Simulation summary

Within r²SCAN with semicore states, an O atom (bonded to 2 In, 1 Ga and 1 Zn at 1.98 to 2.20 Å) in amorphous InGaZnO4 (cooled at 270 K/ps) (defect-free, quenched sample 1) (remark: such values missed their lab check; a learned potential made the glass) is found to have a ¹⁷O quadrupolar coupling constant C_Q of 2.68 MHz.

Within LAK on r²SCAN geometries, an O atom (bonded to 3 Ga at 1.85 to 2.00 Å) in a-InGaZnO (In:Ga:Zn = 1:1:2) (quenched structure 3, no defects) (remark: such values missed their lab check; a learned potential made the glass) is found to have a ¹⁷O quadrupolar coupling constant C_Q of 5.12 MHz.

Within r²SCAN with half a core hole, an O atom (neighbours Ga at 1.90 Å (which has 4 O), Zn at 1.94 Å (4 O), Zn at 1.98 Å (3 O), Zn at 2.05 Å (3 O); 3.17 Å from the defect) at an O vacancy (charge 0; the missing O was bonded to 4 Zn; nearest metals Zn at 1.5 Å, Zn at 1.8 Å, Zn at 1.9 Å, Zn at 3.2 Å and Zn at 3.3 Å) in a-InGaZnO (In:Ga:Zn = 1:1:4) (spectral broadening 1 eV, measured ZnO peak used as the energy calibration standard) (remark: not checked against measurements; a learned potential made the glass) is found to have a cross section at the 1st of 4 maxima in the O K-edge NEXAFS spectrum of 0.92 Mb, a peak absorption cross section at the oxygen K edge (2nd peak out of 4) of 1.07 Mb, an O K-edge NEXAFS cross section at the 3rd of 4 maxima of 1.19 Mb and a maximum cross-section of the 4th of 4 peaks in the O K-edge absorption spectrum of 0.50 Mb.

Within r²SCAN+rVV10, the band of the bend of OH bonded to Si (the higher in wavenumber of 2 such; one mode per cell) at the reacting site before the step O-H* + O-SiH3* → (O)2SiH2* + H2 (earlier: SiH3(NiPr2) binds at O-H and loses NiPr2 as HNiPr2) on a-SiO2 surface at a coverage of 4.1 OH/nm² (lateral cell size 1.5 nm²) (remark: not checked against measurements; one small patch, and a learned potential made the glass) is found to have an IR band intensity per simulation cell (electric field along the surface normal) of 78 km/mol.

Within r²SCAN+rVV10, the reaction Si-CH3 + H2 → Si-H + CH4 of one molecule with one Si-CH3 bond in hydrogenated amorphous silicon carbonitride (a-SiCN:H, 39 at.% H, Si36N22C28H54 cell) (product geometry, one site chosen for a low TS energy (before reaction: bond length 1.87 Å, Si under attack bound to 2 N and 2 C, departing C bound to 3 H and 1 Si at 109°, 110° and 114° from the bond)) (remark: the glass is a bond-switching model) is found to have a distance from the molecule-derived attacking H to the attacked Si site of 1.50 angstrom.

Within HSE06 on r²SCAN+rVV10 geometries, an unsupported (001) nanosheet comprising 6 cationic layers of orthorhombic Pca21-HfO2 (polar axis ∥ c, 1×2 cell (52 Å²), OH⁻ adsorption on the (+) face and H⁺ adsorption on the (−) face, 3 each per cell) (remark: this method missed its lab check; sensitive to the arrangement of H; the k-mesh can miss a band edge) is found to have an ionisation potential from the bulk valence band maximum at the positively polarised face of 8.23 eV and an ionization energy (IE) from the bulk VBM at the face with negative polarization charge of 7.43 eV.

Within transition-state theory on HSE06-D3(BJ)//r²SCAN+rVV10, the reaction SnCl4 → SnCl3* + Cl* on clean Si(100)-p(2×2) with buckled dimers (in-plane cell area 1.18 nm², pressure of the gas 10 Pa) (remark: r2SCAN+rVV10 missed its lab check on sticking probabilities; a lower, reacted state exists; an upper limit; no saddle was found) is found to have a log10(net TOF / s⁻¹) at 150 °C, without competing reactions of 4.2, a log10(net TOF / s⁻¹) at 250 °C, without competing reactions of 4.2, a log10(net TOF / s⁻¹) at 350 °C, without competing reactions of 4.1 and a log10(net TOF / s⁻¹) at 450 °C, without competing reactions of 4.1.

Within ωB97M-V//PBE0-D3(BJ), the gas-phase reaction V(NiPr2)4 → V(NHiPr)(NiPr2)3 + propene (remark: not checked against measurements) is found to have a reaction enthalpy change, ΔH_rxn (298 K) of 22.9 kJ mol⁻¹, a reaction Gibbs energy, ΔrG, at T = 298 K and p = 1 bar of -38 kJ mol⁻¹, a reaction Gibbs energy, ΔrG, at T = 500 K and p = 1 bar of -81 kJ mol⁻¹ and a reaction Gibbs energy, ΔrG, at T = 700 K and p = 1 bar of -123 kJ mol⁻¹.